Simulation summary

With DFT-r2SCAN, we obtain for Al₂CNOSc [R3̄m, #166] a volume of 11.1 Å³/atom.
Calculations on Ba4AlGe3 [Pmm2] with DFT-r2SCAN yield a computed band gap of 0.00 eV.
Calculations on AgLi₂Sn [F4̄3m, #216] with DFT-r2SCAN yield an energy of formation of -0.37 eV/atom.
With r2SCAN+rVV10, we obtain for Hg₂S₆Ta₃ [Amm2, #38] a volume of 23.0 Å³/atom.